DFT results

1. POCl3 adsorbed on α-cristobalite SiO2(101) with 4.9 × 10¹⁴ single silanols per cm², coverage 0.61 per nm², intact: RPBE-D3//r²SCAN+rVV10 (remark: the same calculation in r2SCAN+rVV10 missed its lab check) adsorption energy, negative when adsorption is favourable -0.53 eV